First-principles data

We ran LDA on trigonal Mo<sub>2</sub>Nb<sub>2</sub>CN<sub>3</sub> (P3m1) (P = 3 GPa) and found that its electronic density of states near the Fermi level (within about 0.2 eV) is 0.414 states/eV per atom. We ran r²SCAN on tetragonal CoCuCsS<sub>2</sub> (I-4m2) and found that its electronic density of states near the Fermi level (within about 0.2 eV) is 0.624 states/eV per atom, its spin polarization near E<sub>F</sub> is -99.65 % and its maximum local spin moment is 2.217 Bohr magnetons. We ran WC on tetragonal SiTe<sub>2</sub> (I4/mcm) (P = 3 GPa) and found that its electronic density of states near the Fermi level (within about 0.2 eV) is 0.520 states/eV per atom. When 2H-TaS2 (P63/mmc) is calculated with r2SCAN+D3(BJ), the electronic density of states near the Fermi level (within about 0.2 eV) is 0.757 states/eV per atom and the E − E(P-6m2) is 2.79 meV atom⁻¹. We ran r²SCAN on cubic AlSrO<sub>3</sub> (Pm-3m) (with the lattice vectors of SrFeO<sub>3</sub>) and found that its electronic density of states near the Fermi level (within about 0.2 eV) is 0.753 states/eV per atom. We ran TPSS on hexagonal Bi<sub>2</sub>Tl (P6/mmm) and found that its electronic density of states near the Fermi level (within about 0.2 eV) is 0.474 states/eV per atom and its average Fermi velocity is 10.58 10⁵ m/s. When tetragonal Ti<sub>2</sub>SiAsTe<sub>2</sub> (P-4m2) is calculated with BEEF-vdW, the electronic density of states near the Fermi level (within about 0.2 eV) is 0.364 states/eV per atom, the polycrystalline shear modulus in the Voigt-Reuss-Hill approximation is 27.52 GPa, the Young's modulus E in the Hill approximation is 67.43 GPa, the c<sub>11</sub> is 148.6 GPa, the c<sub>12</sub> is 42.28 GPa and the c<sub>13</sub> is 14.16 GPa. We ran r²SCAN on cubic Cr<sub>5</sub>V<sub>3</sub> (Im-3m) and found that its electronic density of states near the Fermi level (within about 0.2 eV) is 0.647 states/eV per atom.